DFT results

| Formula | Symmetry | System | observed | Functional | Remark | Result |
|---|---|---|---|---|---|---|
| GeSi₈C₃ | Pmm2, No. 25 | neutral Si on the C site (next to 1 C), cell size N_atoms = 24 | - | r²SCAN | - | DOS within ~0.4 eV of E_F 0.073 states/eV per atom |
| ThNiAl | P-62m | (10-10) surface, 6.0 Å film | - | MGGAC | - | DOS within ~0.2 eV of E_F 0.741 states/eV per atom |
| Ga₄IrRu₂Sr | R3̄m, No. 166 | neutral Ir vacancy, cell size N_atoms = 32 | - | r²SCAN | - | mean radial shift ⟨Δr⟩ of the defect's first neighbours (negative if inward) -0.113 Å; largest displacement magnitude among host-lattice atoms 0.227 Å |
| cubic BAs | F-43m | - | a = 4.783 Å (zincblende, single crystal) | r²SCAN | - | a-axis length 4.784 Å |
| SrBa₂B₂O₆ | R3̄m, No. 166 | Ga substituting for B, 1 of 8 replaced | - | r²SCAN | - | computed largest gap near E_F 3.866 eV; computed energy of the lowest unoccupied state relative to the highest occupied state 3.866 eV |
| Sn₂Ir₆GeB₆ | Fmmm, No. 69 | - | - | r²SCAN | - | DOS within ~0.4 eV of E_F 0.314 states/eV per atom; energy of mixing ΔE_mix (reference states: Ir₂GeB₂ and Ir₂SnB₂, both in space group I4/mmm) 10.03 meV per atom |
| CrMo₃Nb₄ | P4/mmm, No. 123 | - | - | HSE12 | - | computed band gap E_g 0.00 eV |
| RhWTi₂ | P4/mmm, No. 123 | - | - | HSE | - | computed band gap E_g 0.00 eV |
| WYN₃ (001) | C2/c, No. 15 | thickness t = 5.8 Å | - | GGA-PBEsol | - | conduction band minimum below the vacuum level 3.65 eV |
| In₈SeS₇ | Pm, No. 6 | P substituting for S (site 1 of 7), 1 of 14 replaced | - | r²SCAN-L | doubtful: it includes the strain energy of another functional's geometry | energy of substitution 2.16 eV |
| Ga2Al2P3As | Cmm2 | neutral Al-on-As antisite, 32-atom cell | - | HSE | - | computed energy of the lowest unoccupied state relative to the highest occupied state 0.159 eV; net spin magnetic moment per cell 2 μ_B; maximum atom-resolved spin moment 0.297 μ_B |
| HfCaSr₅O₈ | Immm, No. 71 | - | - | LDA | - | computed band gap E_g 3.64 eV |
| La₂Sr (101̄0) | P3̄m1, No. 164 | thickness t = 13.1 Å | - | HSE | - | computed band gap E_g 0.00 eV |
| In₂Sc₃YN₆ | P3m1, No. 156 | neutral Sc on the In site (site 1 of 2), 48-atom supercell, referenced to the pure elements | - | LDA | doubtful: it includes the strain energy of another functional's geometry | formation energy -4.34 eV |
| ZrHf₆CN₆ | Cm, No. 8 | P substituting for N (site 2 of 6), 1 of 18 replaced | - | HSE | - | DOS within ~0.4 eV of E_F 0.237 states/eV per atom |
| ThCuAsO | P4/nmm | (100) surface, 7.9 Å film | - | MACE-MPA-0 (machine-learned potential) | - | surface formation energy 1.13 J/m^2 |
| LaGe (100) | Cmcm, No. 63 | thickness t = 9.1 Å | - | HISS | - | WF 3.16 eV |
| TaV5C4 | - | (100) film, about 12 Å thick (on the ordered crystal's own axes) | - | HSE | - | computed band gap E_g 0.00 eV |
| Rb3K5Pd4S4Se4 | P1 | - | - | r²SCAN | - | energy of mixing ΔE_mix (reference states: Rb₂PdSSe and K₂PdSSe, both in space group Cm) 4.491 meV per atom |
| AlGa₆P₃As₄ | Imm2, No. 44 | Zn substituting for Ga (site 1 of 6), 1 of 12 replaced | - | GGA-PBEsol | - | computed largest gap near E_F 1.051 eV; computed energy of the lowest unoccupied state relative to the highest occupied state 0.000 eV |
| W4MoGe5Si5 | Cm | neutral Si vacancy (site 3 of 5), 30-atom cell, from the pure elements | - | r²SCAN | - | formation energy 2.15 eV |
| Sr2PdAuIn4 | Amm2 | (010) surface, 11.4 Å film | - | r²SCAN | - | WF 3.56 eV |
| ZnPo | F4̄3m, No. 216 | neutral Po vacancy, 32-atom simulation cell, Po-rich chemical potentials | - | PET-MAD-S 1.6 (machine-learned potential) | - | formation energy 3.45 eV |
| Ru₅Ti₄Ge (101) | P4/mmm, No. 123 | thickness t = 9.0 Å | - | HISS | - | computed band gap E_g 0.00 eV |
| Pb₂AgYS₄ | P2/m, No. 10 | - | - | MACE-MPA-0 (machine-learned potential) | - | Voigt–Reuss–Hill shear modulus 20.58 GPa; Young's modulus (Voigt–Reuss–Hill average) 55.18 GPa; maximum phonon frequency at Γ (simulation cell) 253.6 cm-1; Poisson's ratio (Voigt–Reuss–Hill average) 0.341; longitudinal wave speed c_L in a polycrystal 3.677 km/s; isotropic aggregate V_S 1.807 km/s |
| BiBO₃ (100) | P2₁/c, No. 14 | thickness t = 12.4 Å | - | MS-PBEl | - | ionisation energy 5.71 eV |
| In₂CuNiPd | P3m1, No. 156 | - | - | MACE-MPA-0 (machine-learned potential) | - | enthalpy of formation -0.22 eV/atom |
| BiInS | C2/m, No. 12 | two-dimensional crystal, 5L | - | HSE06+D3 | - | energy of cleavage 0.27 J/m^2 |
| AgBSe₂ | P1̄, No. 2 | two-dimensional crystal, 2L | - | HSE06+D3 | - | conduction band minimum below the vacuum level 3.79 eV |
| SrTeO₄ (100) | Pbcn, No. 60 | thickness t = 8.4 Å | - | TASK | - | computed band gap E_g 2.74 eV |
| CdIn2Se4 | I41/amd | Sn substituting for In, 1 in 8 | - | r²SCAN | - | a-axis length 8.103 Å; lattice parameter c 11.49 Å; average distance from the dopant site to its 6 nearest neighbors 2.815 Å; volume change per atom 0.758 % |
| GaCo₂Y₂ | C2/m, No. 12 | - | - | r²SCAN | - | DOS within ~0.4 eV of E_F 0.719 states/eV per atom; spin polarization near the Fermi level -23.07 %; maximum atom-resolved spin moment 1.267 μ_B |